First-principles data

one germanium atom replacing a host atom in the outermost atomic plane of the stepped (211) face of rhodium by RPBE on rescaled rev-vdW-DF2 geometries (remark: the same calculation in rev-vdW-DF2 missed its lab check on pure metals) -> substitutional energy of Ge at the Rh site (μ_Ge and μ_Rh from the pure solids) -2.02 eV, segregation energy relative to the equivalent site 4.5 Å below the surface (negative if this site is favored) -1.46 eV
one As atom filling a single Si vacancy in the top atomic layer of the Si-terminated (10-12) facet of TaSi2 by r²SCAN+rVV10 on rescaled rev-vdW-DF2 geometries (remark: the same calculation in rev-vdW-DF2 missed its lab check on pure metals) -> formation energy of substitutional As at the Si site relative to AsH3(g) − 3/2 H2(g) and Si(s) -1.46 eV, segregation energy relative to the equivalent site 4.2 Å below the surface (negative if this site is favored) -1.29 eV
one Ru atom filling a single Si vacancy in the top atomic layer of the Si-terminated (110) facet of Mo3Si by RPBE on rescaled rev-vdW-DF2 geometries (remark: the same calculation in rev-vdW-DF2 missed its lab check on pure metals) -> substitutional energy of Ru at the Si site (μ_Ru and μ_Si from the pure solids) 2.19 eV, segregation energy relative to the equivalent site 3.2 Å below the surface (negative if this site is favored) 0.50 eV
Si-terminated C54-TiSi2(111) surface with one Si atom at 4.4 Å depth replaced by P, axes a < b < c by RPBE on rescaled rev-vdW-DF2 geometries (remark: the same calculation in rev-vdW-DF2 missed its lab check on pure metals; the clean surface is partly reconstructed) -> formation energy of substitutional P at the Si site relative to PH3(g) − 3/2 H2(g) and Si(s) -0.11 eV
W in place of one Rh atom 3.3 Å below the Si-terminated MnP-type RhSi(011) surface, axes b < a < c by BEEF-vdW on rescaled rev-vdW-DF2 geometries (remark: the same calculation in rev-vdW-DF2 missed its lab check on pure metals) -> substitutional energy of W at the Rh site (μ_W and μ_Rh from the pure solids) 2.37 eV
Al substituting for one Ni atom at a depth of 3.3 Å in Ni/Si-terminated NiSi(010), axes b < a < c by RPBE on rescaled rev-vdW-DF2 geometries (remark: the same calculation in rev-vdW-DF2 missed its lab check on pure metals) -> substitution energy ΔE_sub (Al source: solid Al, Ni sink: bulk ferromagnetic Ni) 1.83 eV, segregation energy relative to the equivalent site 5.0 Å below the surface (negative if this site is favored) -0.06 eV
Zn substituting for one W atom in the first layer of the W(110) surface by rev-vdW-DF2 (remark: this method missed its lab check on pure metals) -> substitutional energy of Zn at the W site (μ_Zn and μ_W from the pure solids) -0.23 eV, segregation energy relative to the equivalent site 4.4 Å below the surface (negative if this site is favored) -1.36 eV
Cu substituting for one Mo atom at a depth of 1.2 Å in Si-terminated hexagonal MoSi2(10-11) by BEEF-vdW on rescaled rev-vdW-DF2 geometries (remark: the same calculation in rev-vdW-DF2 missed its lab check on pure metals) -> substitutional energy of Cu at the Mo site (μ_Cu and μ_Mo from the pure solids) 1.97 eV, segregation energy relative to the equivalent site 4.6 Å below the surface (negative if this site is favored) -0.86 eV
I substituting for one Cu atom in the first layer of the Cu(100) surface, I relaxes off the site by RPBE on rescaled rev-vdW-DF2 geometries (remark: the same calculation in rev-vdW-DF2 missed its lab check on pure metals; metastable, as the impurity lies lower away from the site) -> I_Cu defect formation energy with chemical potentials fixed by gas-phase HI minus ½ H2 for I and the elemental solid for Cu -0.81 eV, segregation energy relative to the equivalent site 5.4 Å below the surface (negative if this site is favored) -3.49 eV
P substituting for one Al atom at a depth of 2.2 Å in Al/Ir-terminated IrAl(110) by RPBE on rescaled rev-vdW-DF2 geometries (remark: the same calculation in rev-vdW-DF2 missed its lab check on pure metals) -> formation energy of substitutional P at the Al site relative to PH3(g) − 3/2 H2(g) and Al(s) 2.12 eV, segregation energy relative to the equivalent site 4.4 Å below the surface (negative if this site is favored) -0.75 eV
F in place of one Mo atom 4.4 Å below the Mo(110) surface, F relaxes off the site by r²SCAN+rVV10 on rescaled rev-vdW-DF2 geometries (remark: the same calculation in rev-vdW-DF2 missed its lab check on pure metals) -> F_Mo defect formation energy with chemical potentials fixed by gas-phase HF minus ½ H2 for F and the elemental solid for Mo 3.76 eV
one Sb atom filling a single Si vacancy in the top atomic layer of the Si-terminated (111) facet of NiSi2 by r²SCAN+rVV10 on rescaled rev-vdW-DF2 geometries (remark: the same calculation in rev-vdW-DF2 missed its lab check on pure metals) -> formation energy of substitutional Sb at the Si site relative to SbH3(g) − 3/2 H2(g) and Si(s) -1.78 eV, segregation energy relative to the equivalent site 4.6 Å below the surface (negative if this site is favored) -2.52 eV
In in place of one Nb atom 2.2 Å below the Nb(110) surface by r²SCAN+rVV10 on rescaled rev-vdW-DF2 geometries (remark: the same calculation in rev-vdW-DF2 missed its lab check on pure metals) -> formation energy of substitutional In at the Nb site relative to InH3(g) − 3/2 H2(g) and Nb(s) -1.99 eV, segregation energy relative to the equivalent site 4.6 Å below the surface (negative if this site is favored) 0.50 eV
Al incorporated at one Si lattice site in the surface plane of CoSi2(110) with mixed Co–Si termination by r²SCAN+rVV10 on rescaled rev-vdW-DF2 geometries (remark: the same calculation in rev-vdW-DF2 missed its lab check on pure metals) -> substitutional energy of Al at the Si site (μ_Al and μ_Si from the pure solids) 0.06 eV, segregation energy relative to the equivalent site 3.8 Å below the surface (negative if this site is favored) -0.10 eV
I-doped stepped Ru(10-15) (one dopant atom on the Ru site 3.9 Å below the surface) by rev-vdW-DF2 (remark: this method missed its lab check on pure metals) -> I_Ru defect formation energy with chemical potentials fixed by gas-phase HI minus ½ H2 for I and the elemental solid for Ru 3.49 eV
substitutional Pt at the Ni site 0.2 Å below the Al/Ni-terminated NiAl(110) surface by rev-vdW-DF2 (remark: this method missed its lab check on pure metals) -> substitution energy ΔE_sub (Pt source: solid Pt, Ni sink: bulk ferromagnetic Ni) -1.08 eV, segregation energy relative to the equivalent site 4.2 Å below the surface (negative if this site is favored) -0.63 eV